Computed values

- SiBrCH₃/C54-TiSi₂(111) (Si-terminated): rev-vdW-DF2 shortest bond from adsorbate Si to surface Ti 2.53 Å, shortest bond from adsorbate Si to surface Si 2.55 Å, C-H bond length within the adsorbate 1.10 Å, C-Si bond length within the adsorbate 1.89 Å, Si-Br bond length within the adsorbate 2.31 Å